Within r²SCAN+rVV10, ZrNaRbTe3 (C2/c) is found to have a minimum zirconium–tellurium bond distance d_min of 2.71 Å, a minimum sodium–tellurium bond distance d_min of 3.00 Å and a minimum rubidium–tellurium bond distance d_min of 3.80 Å.
Within r²SCAN+U, VPO4·2H2O (P21/c) is found to have an electron effective mass m* of 8.30 m_0.
Within r²SCAN, PrAu3Al7 (R-3c) is found to have an average imaginary part of the interband relative permittivity (800–2500 nm) of 26.
Within r²SCAN, CrBaS3 (Pnma) is found to have a plasma energy ħω_p of 0.60 eV, a Fermi velocity vF (rms) of 1.30 ×10⁵ m/s, a product of resistivity and mean free path of 207 ×10⁻¹⁶ Ω m², a minimum plasma energy ħω_p of 0.53 eV, an ωp,max of 0.68 eV and a best-axis ρλ of 155 ×10⁻¹⁶ Ω m².
Au5Cu6Pd (Immm) was studied in r²SCAN, where its DOS at EF with SOC equals 0.25 per eV per atom.
Within r²SCAN+U+rVV10, FeCaKBr5 (C2/c) is found to have a per-atom electron population of the occupied K(3p) states of 6.0, a VBM-referenced center of mass of the occupied K 3p partial DOS of -12.47 eV, a per-atom electron population of the occupied Fe(3d) states of 6.2, a VBM-referenced center of mass of the occupied Fe 3d partial DOS of -3.63 eV, a per-atom electron population of the occupied Br(4p) states of 5.7 and a VBM-referenced center of mass of the occupied Br 4p partial DOS of -1.79 eV.
Within r²SCAN + spin-orbit coupling, thiogallate-type Al2CdSe4 is found to have a valence-band split-off energy of 0.37 eV, a spin splitting of the valence band of 0.00 meV and a spin splitting of the conduction band of 0.00 meV.
Sr2InGa7 (P-4m2) was studied in r²SCAN, where its per-atom electron population of the occupied In(5s) states equals 1.0, its occupied In 5s band centre relative to EF equals -6.03 eV, its per-atom electron population of the occupied In(5p) states equals 2.1, its occupied In 5p band centre relative to EF equals -3.82 eV, its per-atom electron population of the occupied Ga(4s) states equals 1.1 and its occupied Ga 4s band centre relative to EF equals -6.65 eV.